First-principles data

- MgMnFeS3 (P4/nmm): r2SCAN+rVV10 highest magnetic moment on any atom 4.17 μB, net magnetization 0.00 T, spin polarization ratio at the Fermi energy (absolute value) 0.00 %, energy by which FM order is favored over the best competing order -115 meV per magnetic atom
- Ti5Te6 (P-3m1, #164): r2SCAN+DMFT at 600 K with a fixed double counting, paramagnetic DMFT gap in the paramagnetic phase 0.0 eV, largest equal-time local moment along one axis in DMFT 1.72 μB, largest PM-state long-lived site magnetic moment along one axis calculated with DMFT 0.63 μB
- Fe3GaO6 (C2/c, #15): HSE06 hybrid DFT computed Eg^dir 2.78 eV, crystallographic density Dx 5.14 g cm⁻³, energy relative to the most stable decomposition products 46 meV/atom
- MnV2S4 (C2/m, #12): r2SCAN+rVV10 computed Eg^dir 0.38 eV